{"formula": "amorphous HfO2 with 6.7 OH per nm²", "case": "inhibitor layer of pyridine (bound by pyridine → pyridine*), 1.19 nm² cell, 0.8 molecules per nm²", "xc": "transition-state theory on HSE06-D3(BJ)//r²SCAN+rVV10", "remark": "r2SCAN+rVV10 missed its lab check on layers' densities and losses; one patch of a glass that a learned potential made; this layer may not form", "log10 k_des (k_des in s⁻¹) for desorption of the intact molecule at 150 °C": 0.9, "log10 k_des (k_des in s⁻¹) for desorption of the intact molecule at 250 °C": 4.0, "log10 k_des (k_des in s⁻¹) for desorption of the intact molecule at 350 °C": 6.1, "log10 k_des (k_des in s⁻¹) for desorption of the intact molecule at 450 °C": 7.5}
{"formula": "aqueous cleavage of the Si-O bond of Si(CH2NH2)(OH)2-OSiH3 (a cluster model of a low-k film or a silane's monolayer) by OH⁻", "case": "microsolvated by 3 extra waters, 1 mol/L etchant, associative route", "xc": "LC-ωPBE-D3(BJ)/SMD//B3LYP-D4", "remark": "this method missed its lab check", "maximum Gibbs energy rise from the reactants or any minimum to a later transition state at 25 °C [kJ mol⁻¹]": 63.7, "log₁₀(k_TST/s⁻¹) per bond (25 °C, [etchant] = 1 M)": 1.6}
{"formula": "the aqueous cleavage of the Ge-Te bond of GeH2(OH)-TeGeH3 (a cluster model of GeTe) by acid hydrolysis with H3O⁺", "case": "3 further explicit waters, etchant at 1 mol/L, direct path with no adduct", "xc": "ωB97M-V/SMD//B3LYP-D4", "remark": "this method missed its lab check; probably too high, as the hydronium must stay beside the bond", "maximum Gibbs energy rise from the reactants or any minimum to a later transition state at 25 °C [kJ mol⁻¹]": 106.5, "log₁₀(k_TST/s⁻¹) per bond (25 °C, [etchant] = 1 M)": -5.9, "log_10 of the per-bond second-order Eyring rate constant (M⁻¹ s⁻¹) at 25 °C in the dilute limit": -5.9}
{"formula": "an N dangling bond (backed by two Ga and one Al) near the interface of Si3N4 on the polar faces of Al0.25Ga0.75N", "case": "0.8 Å into the Al0.25Ga0.75N from interface 2, the N face, (000-1), of Al0.25Ga0.75N against Si3N4, total charge 0, reaction: N• + H2 → N-H + H", "xc": "RPBE + transition-state theory with a kT/h prefactor", "remark": "one path at one site in one model; the released atom ends up bonded, not free; more than one step, with one saddle converged; not checked against measurements", "log10 k_f (k_f in s⁻¹, ZPE-corrected) at 125 °C": 9.7, "log10 k_f (k_f in s⁻¹, ZPE-corrected) at 400 °C": 11.2, "log10 of the ZPE-corrected reverse rate constant in s⁻¹ at 125 °C": 4.0, "log10 of the ZPE-corrected reverse rate constant in s⁻¹ at 400 °C": 7.9}
{"formula": "HfSiO4", "sg": "I41/amd", "case": "interstitial Ti, in the lowest form on its migration path", "xc": "DFT (PBEsol)", "remark": "the supercell may bias an open shell's anisotropy; not checked against measurements", "lowest eigenvalue of the elastic dipole tensor in charge state +2, with the Fermi level at the VBM (positive for lattice expansion) [eV]": 9.5, "intermediate principal value of the force dipole tensor (elastic dipole, positive for dilation of the crystal) in the +2 charge state, E_F at the valence band top [eV]": 10.9, "highest elastic dipole principal value for the defect with charge +2, Fermi level at the top of the valence band (expansion positive) [eV]": 23.8}
{"formula": "4-atom Sn cluster on α-cristobalite SiO2(101) at 4.9 F nm⁻²", "case": "most stable structure that is 3D or stands on the surface", "xc": "r²SCAN+rVV10", "shortest intracluster Sn–Sn distance [Å]": 2.82, "d_min(F_surf) [Å]": 3.12, "total Bader charge of the cluster [e]": 0.12, "sum of the Hirshfeld spin moments of the cluster atoms [Bohr magnetons]": 0.0, "adhesion energy relative to the free cluster frozen in its supported geometry (positive = bound) [eV]": 0.42}
{"formula": "PtAl", "sg": "P2_13, cubic", "case": "freestanding (100) thin film (t = 1.22 nm), slab of 10 atomic layers ending in Al/Pt on each side, both truncated 0.92 Å above the next Al/Pt plane, 300 K, current flow along the in-plane <100> axis of higher conductance", "xc": "PBEsol on rescaled r²SCAN geometries", "remark": "not checked against measurements", "ballistic conductance per width G/W at -0.2 eV relative to the Fermi level [G₀/nm]": 4.79, "ballistic conductance per width G/W at -0.1 eV relative to the Fermi level [G₀/nm]": 4.99, "ballistic conductance per width G/W at +0.1 eV relative to the Fermi level [G₀/nm]": 5.44, "ballistic conductance per width G/W at +0.2 eV relative to the Fermi level [G₀/nm]": 5.67}
{"formula": "product complex of the gas-phase reaction Ti(N(CH3)2)4 + Si(OH)(NH2)3 → Ti(OSi(NH2)3)(N(CH3)2)3 + HN(CH3)2", "case": "singlet; second reactant: a molecular model of a silanol on nitride; surface modeled: silicon nitride", "xc": "ωB97M-V//ωB97X-D3(BJ)", "remark": "not checked against measurements", "298 K enthalpy referenced to the isolated reactants [kJ mol⁻¹]": -126.1}
{"formula": "SOCl2 on the bare (101) surface of anatase TiO2", "case": "molecular adsorbate, areal density 0.86 nm⁻²", "xc": "r²SCAN+rVV10", "surface deformation energy [eV]": 0.14, "adsorbate contribution to the deformation energy [eV]": 0.04, "interaction energy (E_int) of the distorted fragments, adsorbate and surface [eV]": -1.01, "adsorption energy contribution from nonlocal vdW correlation [eV]": -0.29, "zero-point vibrational energy difference upon adsorption [eV]": 0.02, "highest adsorbate harmonic frequency [cm-1]": 1178}
{"formula": "amorphous InGaZnO_x (In/Ga/Zn molar ratio 2/3/1)", "case": "O atom (bonded to 2 In, 1 Ga and 1 Zn at 1.86 to 2.39 Å), defect-free, melt-quenched sample 1", "xc": "HSE06 on r²SCAN geometries", "remark": "such values missed their lab check; a learned potential made the glass; the sign means little, as η is near 1", "¹⁷O quadrupole coupling constant (C_Q) [MHz]": -2.81}
{"formula": "amorphous In-Ga-Zn oxide (In:Ga:Zn = 5:1:6)", "case": "Zn atom (bonded to 4 O at 1.93 to 2.03 Å), defect-free, quenched sample 1", "xc": "LAK on r²SCAN geometries", "remark": "such values missed their lab check; a learned potential made the glass", "⁶⁷Zn NQCC (C_Q) [MHz]": -14.1}
{"formula": "the gas-phase dissociation GeMe3(NC4H8)⁺ → GeMe3⁺ + NC4H8", "case": "ligand: pyrrolidino", "xc": "ωB97M-V//ωB97X-D3(BJ)", "remark": "not checked against measurements", "D(0 K) [eV]": 2.47}
{"formula": "TaSi2", "sg": "P6222", "case": "stoichiometric crystal", "xc": "r²SCAN + transition-state theory with r²SCAN vibrations", "remark": "this method missed its lab check on diffusion in compounds; a lower path may exist", "in-plane (basal) diffusion activation energy Q at 300 °C for net transport of entire formula units (not tracer diffusion) [eV]": 6.44, "lg(D_⊥c/(cm²/s)) for net, non-tracer transport of complete formula units, T = 100 °C": -86.6, "lg(D_⊥c/(cm²/s)) for net, non-tracer transport of complete formula units, T = 300 °C": -56.3, "lg(D_⊥c/(cm²/s)) for net, non-tracer transport of complete formula units, T = 400 °C": -47.9, "D_0 for net transport of whole formula units (not tracer), ⟂ c [cm²/s]": 2, "activation volume of the effective mass-transport diffusion coefficient of complete formula units, non-tracer, ⊥ c [atomic volumes]": 1.23}
{"formula": "C", "sg": "Fd-3m", "case": "In on C's site, charge +1, 2 unpaired electrons", "xc": "DFT (r2SCAN)", "remark": "rough, as its spin state depends on the k-points", "In off-centering distance d_off [Å]": 0.03}
{"formula": "SiHMe3 adsorbed on hydroxylated α-Al2O3(0001), with 15.3 bridging OH per nm²", "case": "molecular adsorbate, areal density 0.73 nm⁻²", "xc": "HSE06-D3//r²SCAN+rVV10", "remark": "not checked against measurements", "adsorption energy, negative when adsorption is favourable [eV]": -0.52}
{"formula": "a-InGaZnO4 obtained at a quenching rate of 3 K ps⁻¹", "case": "In atom (neighbours O at 2.09, 2.12, 2.15, 2.17 and 2.21 Å; nearest metal Ga at 3.00 Å; 2.11 Å from the defect) at an O vacancy (charge +1; the missing O was bonded to 1 In, 1 Ga and 2 Zn; nearest metals Ga at 1.6 Å, In at 2.1 Å, Zn at 2.5 Å, Zn at 2.5 Å and Zn at 3.7 Å)", "xc": "DFT (r2SCAN)", "remark": "not checked against measurements; a learned potential made the glass; this method's Ga and In couplings were 30 to 70% too small in two measured radicals; the isotropic part lacks core polarization; this form is never the stable one in HSE06", "Fermi contact term for ¹¹⁵In [MHz]": 296, "smallest-magnitude principal value of the ¹¹⁵In hyperfine tensor [MHz]": 277, "second-strongest principal hyperfine coupling to the indium-115 nucleus [MHz]": 278, "principal value of A(¹¹⁵In) with the largest magnitude [MHz]": 334}